| Formula | Space group | Theory | Net moment per magnetic atom with spins free to turn [μB] |
|---|---|---|---|
| Li2Mn2GeO5 | Cmc21 | r2SCAN+U | 0.00 |